Calculated properties

According to TM, Mo3Ta4 [P6/mmm, hexagonal] has a density of states within about 0.4 eV of the Fermi level of 0.810 states/eV per atom. At the CHGNet 0.3.0 (machine-learned potential) level, RuNb3 [Fm-3m, cubic] (external pressure of 5 GPa) (remark: without LO-TO splitting) shows a highest zone-center phonon of 134 cm⁻¹. According to BLYP+D3(BJ), Rb2NaInF6 [I4/m] (remark: doubtful) has a lowest optical phonon at the zone centre (negative if imaginary) of 50.05 cm⁻¹. According to DFT (PBEsol), InP [P63/mmc, hexagonal] (external pressure of 2 GPa) has a density of states within about 0.2 eV of the Fermi level of 0.351 states/eV per atom and a mean Fermi velocity of 6.785 10⁵ m/s. According to PET-OMat-S (machine-learned potential), SnTi [P6/mmm, hexagonal] has a volume of 22.7 Å³ per atom. According to PET-OMat-S (machine-learned potential), ZnBeSeTe [P3m1, trigonal] has a volume of 23.2 Å³ per atom. At the DFT-LDA level, Sb3O4Br [P4/mmm] shows a calculated smallest direct gap of 1.292 eV. At the Stillinger-Weber (force field) level, ZnCd4S3Te2 [R3m, rhombohedral] shows an elastic constant C44 of 25.94 GPa, a Poisson's ratio (Hill average) of 0.299, a longitudinal speed of sound in a polycrystal of 4.285 km/s, a transverse speed of sound in a polycrystal of 2.295 km/s and an elastic Debye temperature of 254.9 K.